DFT results

gas-phase reaction MoF5(OiPr) → MoF5 + OiPr by a collision-limit estimate on CCSD(T)//PBE0-D3(BJ) (remark: not checked against measurements) => log10 of an upper bound on the high-pressure rate constant in s⁻¹ (200 °C) -11.5, log10 of an upper bound on the high-pressure rate constant in s⁻¹ (300 °C) -6.0, log10 of an upper bound on the high-pressure rate constant in s⁻¹ (400 °C) -2.1
gas-phase reaction Ru(allyl)2(CO)2 → Ru(allyl)(CO)2 + allyl by a collision-limit estimate on r2SCAN-D4//PBE0-D3(BJ) (remark: not checked against measurements) => log10 of an upper bound on the high-pressure rate constant in s⁻¹ (200 °C) -3.8, log10 of an upper bound on the high-pressure rate constant in s⁻¹ (300 °C) 0.5, log10 of an upper bound on the high-pressure rate constant in s⁻¹ (400 °C) 3.4
the gas-phase reaction TeClBr → TeCl + Br by a collision-limit estimate on PBE0-D3(BJ) (remark: not checked against measurements; spin-orbit coupling is treated only roughly) => log10 of an upper bound on the high-pressure rate constant in s⁻¹ (200 °C) -7.6, log10 of an upper bound on the high-pressure rate constant in s⁻¹ (300 °C) -3.6, log10 of an upper bound on the high-pressure rate constant in s⁻¹ (400 °C) -0.8
gas-phase reaction ZnCl2(py) → ZnCl2 + pyridine, py: pyridine by a collision-limit estimate on CCSD(T)//PBE0-D3(BJ) (remark: not checked against measurements) => log10 of an upper bound on the high-pressure rate constant in s⁻¹ (200 °C) 4.9, log10 of an upper bound on the high-pressure rate constant in s⁻¹ (300 °C) 7.1, log10 of an upper bound on the high-pressure rate constant in s⁻¹ (400 °C) 8.6
the gas-phase reaction Sr(iPr-amd)2 → Sr(iPr-amd) + iPr-amd, iPr-amd: N,N'-diisopropylacetamidinato by a collision-limit estimate on ωB97M(2)//PBE0-D3(BJ) (remark: not checked against measurements) => log10 of an upper bound on the high-pressure rate constant in s⁻¹ (200 °C) -23.4, log10 of an upper bound on the high-pressure rate constant in s⁻¹ (300 °C) -15.6, log10 of an upper bound on the high-pressure rate constant in s⁻¹ (400 °C) -10.2
gas-phase reaction NbF5(PH3) → NbF5 + PH3 by a collision-limit estimate on ωB97M(2)//PBE0-D3(BJ) (remark: not checked against measurements) => log10 of an upper bound on the high-pressure rate constant in s⁻¹ (200 °C) 11.7, log10 of an upper bound on the high-pressure rate constant in s⁻¹ (300 °C) 12.7
gas-phase reaction AlF(OH)2 → AlF(OH) + OH by a collision-limit estimate on PBE0-D3(BJ) (remark: not checked against measurements) => log10 of an upper bound on the high-pressure rate constant in s⁻¹ (200 °C) -38.3, log10 of an upper bound on the high-pressure rate constant in s⁻¹ (300 °C) -28.5, log10 of an upper bound on the high-pressure rate constant in s⁻¹ (400 °C) -21.6
gas-phase reaction GaMe2(CF3) → GaMe2 + CF3 by a collision-limit estimate on ωB97M-V//PBE0-D3(BJ) (remark: not checked against measurements) => log10 of an upper bound on the high-pressure rate constant in s⁻¹ (200 °C) -18.0, log10 of an upper bound on the high-pressure rate constant in s⁻¹ (300 °C) -11.7, log10 of an upper bound on the high-pressure rate constant in s⁻¹ (400 °C) -7.3
the gas-phase reaction RhCp(CO)(py) → RhCp(py) + CO, py: pyridine by a collision-limit estimate on PBE0-D3(BJ) (remark: not checked against measurements) => log10 of an upper bound on the high-pressure rate constant in s⁻¹ (200 °C) 1.0, log10 of an upper bound on the high-pressure rate constant in s⁻¹ (300 °C) 3.9, log10 of an upper bound on the high-pressure rate constant in s⁻¹ (400 °C) 5.9
gas-phase reaction Hf(MeCp)H3 → Hf(MeCp)H2 + H by a collision-limit estimate on r2SCAN-D4//PBE0-D3(BJ) (remark: not checked against measurements) => log10 of an upper bound on the high-pressure rate constant in s⁻¹ (200 °C) -18.1, log10 of an upper bound on the high-pressure rate constant in s⁻¹ (300 °C) -11.9, log10 of an upper bound on the high-pressure rate constant in s⁻¹ (400 °C) -7.6
gas-phase reaction LaCp3 → LaCp2 + Cp by a collision-limit estimate on CCSD(T)//PBE0-D3(BJ) (remark: not checked against measurements; a large T1 diagnostic) => log10 of an upper bound on the high-pressure rate constant in s⁻¹ (200 °C) -27.1, log10 of an upper bound on the high-pressure rate constant in s⁻¹ (300 °C) -18.8, log10 of an upper bound on the high-pressure rate constant in s⁻¹ (400 °C) -13.0
the gas-phase reaction TeMe(OtBu) → TeMe + OtBu by a collision-limit estimate on CCSD(T)//PBE0-D3(BJ) (remark: not checked against measurements; spin-orbit coupling is treated only roughly) => log10 of an upper bound on the high-pressure rate constant in s⁻¹ (200 °C) -6.1, log10 of an upper bound on the high-pressure rate constant in s⁻¹ (300 °C) -1.8, log10 of an upper bound on the high-pressure rate constant in s⁻¹ (400 °C) 1.3
gas-phase reaction RhCl(cod) → Rh(cod) + Cl, cod: 1,5-cyclooctadiene by a collision-limit estimate on ωB97M-V//PBE0-D3(BJ) (remark: not checked against measurements) => log10 of an upper bound on the high-pressure rate constant in s⁻¹ (200 °C) -26.7, log10 of an upper bound on the high-pressure rate constant in s⁻¹ (300 °C) -19.1, log10 of an upper bound on the high-pressure rate constant in s⁻¹ (400 °C) -13.7
the gas-phase reaction CoCp(CO)(thf) → CoCp(thf) + CO, thf: tetrahydrofuran by a collision-limit estimate on ωB97M(2)//PBE0-D3(BJ) (remark: not checked against measurements; the functionals disagree widely; a ground state's spin is unsure) => log10 of an upper bound on the high-pressure rate constant in s⁻¹ (200 °C) 2.1, log10 of an upper bound on the high-pressure rate constant in s⁻¹ (300 °C) 4.9, log10 of an upper bound on the high-pressure rate constant in s⁻¹ (400 °C) 6.9
gas-phase reaction AuI → Au + I by a collision-limit estimate on PBE0-D3(BJ) (remark: not checked against measurements) => log10 of an upper bound on the high-pressure rate constant in s⁻¹ (200 °C) -10.5, log10 of an upper bound on the high-pressure rate constant in s⁻¹ (300 °C) -6.2, log10 of an upper bound on the high-pressure rate constant in s⁻¹ (400 °C) -3.1
gas-phase reaction SiMe(OH)3 → SiMe(OH)2 + OH by a collision-limit estimate on CCSD(T)//PBE0-D3(BJ) (remark: not checked against measurements) => log10 of an upper bound on the high-pressure rate constant in s⁻¹ (200 °C) -44.4, log10 of an upper bound on the high-pressure rate constant in s⁻¹ (300 °C) -33.5, log10 of an upper bound on the high-pressure rate constant in s⁻¹ (400 °C) -25.8